Calculated properties

Formula & Symmetry & Case & Theory & Remark & Result \\
\hline
2H-MoSe2 (P63/mmc) with a substitutional W_Mo density of 6.7×10²⁰ cm⁻³ (4.17% of the Mo sublattice) & - & bulk layered material, ordered neutral dopants, lattice constants fixed at pristine r2SCAN+rVV10 values, SOC neglected & TASK on r2SCAN+rVV10 geometries & not checked against measurements & ratio of free-carrier concentration in the host bands to dopant concentration 0.00 \\
reaction Ir(CH2CHCH2)(CO)3(g) + 1/2 O3(g) → Ir(s) + CH2CCH2(g) + 3 CO(g) + 1/2 O2(g) + 1/2 H2O(g) & - & - & ωB97M(2) with measured sublimation enthalpies & the same calculation in ωB97M-V missed its lab check & reaction enthalpy at 298 K 1.06 eV \\
MgO & Fm-3m & Ti on Mg's site next to interstitial H, charge +1, atom: Mg with 1 H at 1.92 Å and 6 O at 2.05 to 2.26 Å, 1.9 Å from the defect & HSE06 ΔSCF on r2SCAN geometries & such values missed their lab check, which had only other elements; the frozen core may make Mg's shifts 10 to 20% too large & E_B(Mg 2p) − E_B(Mg 2p, perfect crystal) 0.74 eV \\
monoclinic hafnia & P21/c & lutetium–niobium complex (Lu_Hf–Nb_Hf), charge +1, spin 1/2, about C1 symmetry, nucleus: Nb with 7 O at 1.89 to 2.25 Å, part of the defect, 3.7 Å from the atom with the most spin & HSE06 hybrid DFT & transition-metal guests' couplings missed their lab check & A_iso(⁹³Nb) -1.92 MHz; anisotropic hyperfine constant b of ⁹³Nb (A∥ = a + 2b) 0.36 MHz \\
bare TiN(100) & - & surface Ti atom (bonded to 5 N, and to Cl of the adsorbate; 0.1 Å above the adsorbate-free surface's top heavy atom; one of 2 alike) beside reacted SOCl2 (split into OS (on Ti) and 2 × Cl (on Ti)), coverage 0.86 per nm² & r2SCAN ΔSCF on r2SCAN+rVV10 geometries & its lab check passed, but had no case like this; other products may be lower & Ti 2p3/2 core-level shift with respect to the substrate line 0.60 eV; initial-state component of the Ti 2p3/2 binding energy shift with respect to the substrate line 0.66 eV; final-state (screening) contribution to the Ti 2p3/2 binding energy shift from the substrate line -0.06 eV \\
β-Si3N4(0001) surface with 6.0 Cl atoms and 6.0 NH groups per nm² & - & etch step (*N)SiCl3 + HCl(g) → *NH + SiCl4(g) (HCl breaking the last Si-N back bond; once the site has reacted with 2 HCl), A_cell = 1.50 nm² & HSE06-D3(BJ)//r2SCAN+rVV10 with a ωB97M-V cluster correction & not checked against measurements; includes the strain of a crowded layer & initial-state adsorption energy E_ad (negative for binding) -0.17 eV; reaction energy from separated reactants to separated products -0.89 eV; reaction energy from separated reactants to adsorbed products -1.41 eV; desorption energy of the gas-phase product 0.51 eV \\
otherwise clean GaN(10-10), one Mg in the nearest like top site (not bonded to the site) & - & reaction CH3* + H* → CH4(g) (recombinative desorption) at two bonded surface atoms (Ga-CH3 and N-H), in-plane supercell area 1.32 nm² & RPBE//r2SCAN+rVV10 & not checked against measurements & reaction energy ΔE_r to the isolated products 0.95 eV; energy change of reaction up to the adsorbed products 1.05 eV; desorption energy of the gaseous product -0.10 eV \\
cubic diamond (carbon) & - & germanium–magnesium complex (Ge_C–Mg_C), spin magnetic moments of 1 and 0 μB in charge states +1 and 0, respectively & r2SCAN meta-GGA & it has rearranged away from the named sites; from an extrapolated curve; such values missed their lab check & ΔE_rel at q = +1, initial geometry q = 0 0.04 eV; S_HR in charge state +1, from the geometry of charge state 0 0.50 \\